Calculated properties

According to HSE06 on r2SCAN geometries, a Ga atom (with a share of the trapped electrons; neighbours O at 1.91, 1.92 and 1.94 Å; nearest metal Ga at 2.51 Å; 1.6 Å from the defect) at an O vacancy (charge 0; the missing O was bonded to 2 Ga and 1 Zn; nearest metals Ga at 1.5 Å, Ga at 1.6 Å, Zn at 3.3 Å, Ga at 3.3 Å and Ga at 3.5 Å) in gallium zinc oxide (amorphous, 2 Ga per 1 Zn) (remark: such values missed their lab check; a learned potential made the glass) has a NQCC C_Q for Ga-71 of -19.2 MHz and a quadrupole asymmetry parameter η of 0.25.
At the r2SCAN level, a Ga atom (neighbours O at 1.88, 1.88, 2.04 and 2.05 Å; H at 1.55 Å; nearest metal Ga at 2.89 Å; 1.55 Å from the defect) at an O vacancy holding one H (charge -1; as H on metal; the missing O was bonded to 3 Ga; nearest metals Ga at 1.5 Å, Ga at 1.8 Å, Ga at 2.2 Å, Ga at 3.3 Å and Ga at 3.4 Å) in Ga₂O₃ in the amorphous phase (remark: such values missed their lab check; a learned potential made the glass; metals trap two of the electrons) shows a NQCC C_Q for Ga-71 of -22.8 MHz and a quadrupole asymmetry parameter η of 0.71.